First-principles data

compound & symmetry & case & functional & remark & result \\
\hline
Ta2W3C5 & Amm2 & neutral Ta vacancy, 30-atom cell, from the pure elements & r2SCAN+D3(BJ) & doubtful: it includes the strain energy of another functional's geometry & formation energy E$_{f}$ 5.7 eV \\
intermetallic La$_{3}$Y$_{2}$Au$_{3}$ & Immm, No. 71 & - & r2SCAN meta-GGA & - & V/N 28 Å^3/atom \\
tantalum aluminum carbide Ta$_{2}$AlC & R3m, No. 160 & - & r2SCAN meta-GGA & - & lattice constant a 3.069 Å; length of lattice vector c 21.01 Å \\
MnCoPt2Ni2 & P2/m & (001) surface, 12.7 Å film & r2SCAN+rVV10 & doubtful: it includes the strain energy of another functional's geometry & surface energy 1.7 J m-2 \\
In$_{7}$As$_{2}$Sb$_{5}$ & C2/m, No. 12 & - & r2SCAN meta-GGA & - & density of states within about 0.4 eV of the Fermi energy 0.500 states/eV per atom \\
BaHOCl & Pnma & neutral O vacancy, 32-atom cell & evGW0@r2SCAN & - & theoretical maximum gap around the Fermi energy 7.088 eV; theoretical highest occupied to lowest unoccupied eigenvalue gap 7.088 eV \\
zirconium telluride ZrTe$_{2}$ & P6$_{3}$mc, No. 186 & substitutional arsenic impurity at the tellurium site (site 2 of 2), 1-in-16 replacement & rev-vdW-DF2 & doubtful: the average over energy may be far from the value at the Fermi level itself, and can even change the other way & density of states within about 0.4 eV of the Fermi energy 0.325 states/eV per atom \\
Ga3 S1 Se1 Te1 & - & Cd_Ga defect (next to 1 Ga and 3 Se) in a sheet, 1 in 18 & DFT (PBEsol) & doubtful: the k-mesh, or the interpolation on it, may be too coarse & theoretical maximum gap around the Fermi energy 1.351 eV \\